First-principles data

Compound	Space group	Functional	Remark	Mixing energy relative to MoSiO4 and WSiO4 in the Cmmm structure [meV/atom]
MoWSi2O8	#71	DFT (PBE)	doubtful: it includes the strain energy of another functional's geometry	-11.37